* MgZn₂Cd₃SeSTe₄ [Cm]: DFT-r2SCAN mean electron effective mass 0.12 electron masses
* Ba4Zn3F14 [P-62m]: DFT-r2SCAN mean electron effective mass 0.58 electron masses
* Al<sub>2</sub>S<sub>3</sub> [Cmc2<sub>1</sub>, orthorhombic]: optB88-vdW mean electron effective mass 0.59 electron masses
* Ca<sub>2</sub>HgBr<sub>6</sub> [C2/m, monoclinic], 2D sheet, 1L nanosheet: r2SCAN+D3(BJ) mean electron effective mass 0.86 electron masses
* PbAt<sub>2</sub> [R-3m, rhombohedral], 2D sheet, 2 layers thick: rev-vdW-DF2 mean electron effective mass 0.18 electron masses
* Cu2CdGeS3Se [Cm]: DFT-r2SCAN mean electron effective mass 0.11 electron masses
* Ga5NPAs3 [Cm]: r2SCAN+D3(BJ)+SOC (remark: doubtful: the gap is so narrow that the bands may be inverted) mean electron effective mass 0.05 electron masses
* LaAgSeSO<sub>8</sub> [P3m1, trigonal]: DFT-r2SCAN mean electron effective mass 0.63 electron masses
* ZrAuGa [F-43m, cubic]: DFT-r2SCAN mean electron effective mass 0.45 electron masses
* CdCo<sub>2</sub>F<sub>6</sub> [P-31m, trigonal]: HSEsol mean electron effective mass 0.49 electron masses
* MgHgTe<sub>2</sub> [I-42d, tetragonal]: DFT (LDA) mean electron effective mass 0.06 electron masses
* Na<sub>2</sub>TeI<sub>6</sub> [R-3, rhombohedral]: DFT (LDA) (remark: doubtful) mean electron effective mass 2.00 electron masses
* TeAsCl [P63mc]: HSE06+D3(BJ) mean electron effective mass 0.21 electron masses
* Cs<sub>2</sub>SiH<sub>2</sub>F<sub>4</sub> [C2/m, monoclinic]: optB88-vdW mean electron effective mass 0.70 electron masses
* HfZr<sub>3</sub>S<sub>8</sub> [R-3m, rhombohedral]: DFT (LDA) mean electron effective mass 0.38 electron masses
* Cd2SnGeP2As2 [C2]: DFT-HSE06 mean electron effective mass 0.06 electron masses
* Pb₃SeSTe [C2/c]: DFT-r2SCAN (remark: doubtful) mean electron effective mass 0.16 electron masses
* MgSeO<sub>4</sub> [I-4, tetragonal]: DFT-r2SCAN mean electron effective mass 0.65 electron masses
* alpha-NaN<sub>3</sub>: DFT-r2SCAN mean electron effective mass 1.02 electron masses
* Fr₂NaAlCl₆ [Fm3̄m]: DFT-r2SCAN mean electron effective mass 0.44 electron masses
* CoTeBr [R3m, rhombohedral]: LDA+U mean electron effective mass 0.61 electron masses
* Sn<sub>3</sub>ZnO<sub>4</sub> [Amm2, orthorhombic]: HISS (remark: doubtful) mean electron effective mass 0.48 electron masses
* Cd<sub>2</sub>BiSbAs<sub>2</sub>O<sub>10</sub> [P1, triclinic]: LAK mean electron effective mass 1.05 electron masses
* SrCaMgPBi [Cmc21]: DFT-r2SCAN mean electron effective mass 0.34 electron masses